low-density amorphous InGaZnO4 (5.24 g/cm³), metal with a share of the trapped electrons at an O vacancy holding one H (charge -1; with two electrons trapped on metals)
functional: HSE06 ΔSCF on r2SCAN geometries
remark: not checked against measurements; a learned potential made the glass; without the cell's charged background, about 0.2 eV higher per unit of positive charge; some sites may ionize in a larger cell; some sites include a lasting rearrangement of the glass; most sites are probably less stable than at charge +1
avg. ΔBE(In 3d) (23 In sites, vs. mean In BE of the defect-free film): -0.49 eV
lower end of the range of In 3d binding-energy shifts ΔEb at 23 In sites (zero at the In mean of the film without defects): -1.45 eV
XPS binding-energy shift of In 3d from the indium average in the defect-free film (highest value among 23 sites where the probed atom is In): 0.48 eV
mean shift in In 3d core-electron binding energy (ΔCEBE) across the 12 sites whose first coordination shell is 3 O, measured from the In average in the defect-free film: -0.41 eV
mean shift in In 3d core-electron binding energy (ΔCEBE) across the 9 sites whose first coordination shell is 4 O, measured from the In average in the defect-free film: -0.69 eV